With HSE06 on r²SCAN geometries, we obtain for an In atom (neighbours O at 2.06, 2.07, 2.16, 2.22 and 2.25 Å; nearest metal In at 3.15 Å; 4.41 Å from the defect) at an O vacancy (charge +1; the missing O was bonded to 1 In, 1 Ga and 1 Zn; nearest metals Ga at 1.7 Å, Zn at 2.1 Å, In at 2.2 Å, Zn at 2.8 Å and Zn at 3.0 Å) in amorphous InGaZnO4 (remark: a learned potential made the glass; this form is never the stable one in HSE06) a net s spin on the atom (in its PAW sphere) of 0.002 electrons, a net p spin on the atom (in its PAW sphere) of 0.001 electrons and a net d spin on the atom (in its PAW sphere) of 0.000 electrons.